DFT results

## [VF(OH)3(H2O)2]− in water, octahedral coordination, spin triplet
B3LYP-D4/C-PCM with 12 explicit outer waters results
⟨d(V–F)⟩: 1.971 Å
mean V–O(hydroxido) bond length: 1.968 Å
mean V–O(water) bond distance: 2.159 Å
number of hydrogen bonds accepted from the solute by outer-shell water molecules: 5
count of accepted hydrogen bonds from outer-sphere water: 6